{"formula": "cesium cobalt plutonium selenide (CsCoPuSe3)", "sg": "Cmcm", "xc": "r²SCAN+rVV10", "states at the Fermi level [per eV per atom]": 0.13}
{"formula": "scandium cobalt silicide (ScCoSi)", "sg": "Pnma", "xc": "r2SCAN", "states at the Fermi level [per eV per atom]": 0.33}
{"formula": "ordered V3Ge0.75Si0.25", "sg": "Pmmm", "xc": "r2SCAN", "states at the Fermi level [per eV per atom]": 1.20}
{"formula": "ordered TaW0.5Mo0.5", "sg": "Fm-3m", "xc": "r2SCAN", "states at the Fermi level [per eV per atom]": 0.72}
{"formula": "intermetallic Ti3RuPd4", "sg": "P4/mmm", "xc": "r2SCAN", "states at the Fermi level [per eV per atom]": 0.47}
{"formula": "intermetallic Sr3Au11", "sg": "Immm", "xc": "r2SCAN", "states at the Fermi level [per eV per atom]": 0.24}
{"formula": "chromium manganese cobalt germanide (CrMnCoGe)", "sg": "F-43m", "xc": "r2SCAN", "states at the Fermi level [per eV per atom]": 0.26}
{"formula": "intermetallic HfTiMnFe", "sg": "P4mm", "xc": "r2SCAN", "states at the Fermi level [per eV per atom]": 1.02}
{"formula": "D022 ZrAl3", "sg": "I4/mmm", "xc": "r2SCAN", "states at the Fermi level [per eV per atom]": 0.31}
{"formula": "Y2Ni2Si2C", "sg": "C2/m", "xc": "r2SCAN", "states at the Fermi level [per eV per atom]": 0.60}
{"formula": "intermetallic ScRuCu4", "sg": "F-43m", "xc": "r2SCAN", "states at the Fermi level [per eV per atom]": 0.62}
{"formula": "magnesium palladium antimonide (MgPd9Sb2)", "sg": "P4/mmm", "xc": "r2SCAN", "states at the Fermi level [per eV per atom]": 0.23}
{"formula": "intermetallic Ca5PdGa2", "sg": "I4/mcm", "xc": "r2SCAN", "states at the Fermi level [per eV per atom]": 0.65}
{"formula": "titanium vanadium phosphide (TiVP)", "sg": "Pnma", "xc": "r2SCAN", "states at the Fermi level [per eV per atom]": 0.43}
{"formula": "ordered Hf0.125Zr0.875", "sg": "Immm", "xc": "r2SCAN", "states at the Fermi level [per eV per atom]": 1.01}
{"formula": "intermetallic Nb4Rh5Ga", "sg": "Pmmm", "xc": "r2SCAN", "states at the Fermi level [per eV per atom]": 0.70}
{"formula": "La6O5N", "sg": "C2/m", "xc": "r2SCAN", "states at the Fermi level [per eV per atom]": 0.42}
{"formula": "ScPd6Au2", "sg": "P42/mnm", "xc": "r2SCAN", "states at the Fermi level [per eV per atom]": 0.46}
{"formula": "AgAu6Bi", "sg": "P4/mmm", "xc": "r2SCAN", "states at the Fermi level [per eV per atom]": 0.30}
{"formula": "intermetallic Au2AgIn", "sg": "I4/mmm", "xc": "r2SCAN", "states at the Fermi level [per eV per atom]": 0.27}
{"formula": "Sc6Si2SbSe3", "sg": "C2/m", "xc": "r2SCAN", "states at the Fermi level [per eV per atom]": 0.22}
{"formula": "intermetallic Mg4Pd2Ag3", "sg": "P-3m1", "xc": "r2SCAN", "states at the Fermi level [per eV per atom]": 0.33}
{"formula": "intermetallic MgIrIn4", "sg": "I4/mcm", "xc": "r2SCAN", "states at the Fermi level [per eV per atom]": 0.40}
{"formula": "PuGa3", "sg": "R-3m", "xc": "r2SCAN", "states at the Fermi level [per eV per atom]": 0.58}